As1 Mo6 Sb1 (Pm3̄) was studied in PBEsol, where its heat of formation equals 0.01 eV atom⁻¹.

Within r²SCAN, Rb5SrK2Zn4Ge4 (P1) (close pair) is found to have a minimum distance between the two strontium atoms of 4.059 Å.

a (100)-oriented C6 Mo2 Ti3 W1 surface (C2/m) (9.2-Å-thick slab) was studied in HSE06, where its near-Fermi-level density of states (DOS, window half-width ≈ 0.2 eV) equals 0.300 states/eV per atom.

Hf2 S8 Ti1 Zr1 (Pm) was studied in rev-vdW-DF2 (remark: doubtful), where its effective mass of electrons equals 0.70 m0.